Task: estimate the r2SCAN result for Sc2PdCu2 (P4/mbm).
Answer: states at the Fermi level 0.76 per eV per atom

Task: estimate the r2SCAN result for Hf4NiZn (P4/mcc).
Answer: states at the Fermi level 1.21 per eV per atom

Q: What does r2SCAN give for Ni6Cu5Si (Cmmm)?
A: The states at the Fermi level is 0.29 per eV per atom.

Task: estimate the r2SCAN result for ordered PtGa0.5Al1.5 (Pmc21).
Answer: states at the Fermi level 0.31 per eV per atom

Q: What does r2SCAN+rVV10 give for Ga2BiAs (R3m)?
A: The states at the Fermi level is 0.065 per eV per atom.

Task: estimate the r2SCAN result for Ti2Mo (C2/m).
Answer: states at the Fermi level 1.25 per eV per atom

Q: What does r2SCAN give for TiV4Al5 (P4/mmm)?
A: The states at the Fermi level is 0.49 per eV per atom.

Q: What does r2SCAN give for Y2Pd4AlSn3 (P-4m2)?
A: The states at the Fermi level is 0.47 per eV per atom.

Q: What does r2SCAN give for CaIrSi2 (Cmcm)?
A: The states at the Fermi level is 0.33 per eV per atom.

Q: What does r2SCAN give for BaSr3Cu (Pm-3m)?
A: The states at the Fermi level is 0.81 per eV per atom.

Q: What does r2SCAN give for Sr3Au3Si (C2/m)?
A: The states at the Fermi level is 0.42 per eV per atom.

Task: estimate the r2SCAN result for Sr5RhAg2 (C2/c).
Answer: states at the Fermi level 0.59 per eV per atom

Q: What does r2SCAN give for CaSc2Pd4Ga (R-3m)?
A: The states at the Fermi level is 0.60 per eV per atom.

Task: estimate the r2SCAN result for Y2MgRh4P3 (P-4m2).
Answer: states at the Fermi level 0.36 per eV per atom

Q: What does r2SCAN give for TaRh3Al2 (P4/mmm)?
A: The states at the Fermi level is 0.29 per eV per atom.

Q: What does r2SCAN give for Ca2LaGa6 (P6/mmm)?
A: The states at the Fermi level is 0.35 per eV per atom.

Q: What does r2SCAN give for CaY2In3 (P4/mmm)?
A: The states at the Fermi level is 0.57 per eV per atom.

Task: estimate the r2SCAN result for Mg2Rh4In2B (I4/mmm).
Answer: states at the Fermi level 0.26 per eV per atom

Q: What does r2SCAN+rVV10 give for Y6RuTe2 (P-62m)?
A: The states at the Fermi level is 0.80 per eV per atom.

Q: What does r2SCAN give for CaAlAs (Cmcm)?
A: The states at the Fermi level is 0.055 per eV per atom.

Task: estimate the r2SCAN result for D03 TbMg3.
Answer: states at the Fermi level 0.45 per eV per atom

Q: What does r2SCAN give for Sr3Pd2Au (Cmmm)?
A: The states at the Fermi level is 0.35 per eV per atom.

Q: What does r2SCAN+U+rVV10 give for Tl2CrBr4 (I4/mmm)?
A: The states at the Fermi level is 0.11 per eV per atom.

Q: What does r2SCAN+rVV10 give for Y3PdTe2 (C2/m)?
A: The states at the Fermi level is 0.56 per eV per atom.